First-principles data

tetragonal MgBr<sub>2</sub> (space group I-42d, tetragonal); r2SCAN meta-GGA; density: 3.043 g/cm³; mean distance to the nearest neighbour: 2.505 Å; lattice constant a: 5.975 Å; lattice constant c: 11.26 Å; mean distance from the Mg site to its 4 nearest neighbours: 2.505 Å [measured: MgBr2 (trigonal, P-3m1): density = 3.72 g/cm³]